Simulation summary

[r2SCAN+rVV10] Mg4N2Na2P4SSrTh2 (#139): volume = 20.7 Å³ per atom